Calculated properties

Task: estimate the r2SCAN on HSE06 geometries result for Ga on Al's site next to Li on Al's site in wurtzite AlN (P63mc) (charge 0, spin 1, about Cs symmetry, nucleus: N with 2 Al at 1.89 Å, 1 Ga at 1.93 Å and 1 Li at 2.27 Å, 3.46 Å from the atom with the most spin).
Answer: quadrupole coupling eQVzz/h of ¹⁴N 4.40 MHz and net spin on the atom (in its Voronoi cell) 0.663 electrons